Calculated properties

one Co atom on free-standing pristine monolayer 1T-ZrS2 by r2SCAN+rVV10 (remark: this method missed its lab check) → energy relative to bulk Co at its deepest site 0.99 eV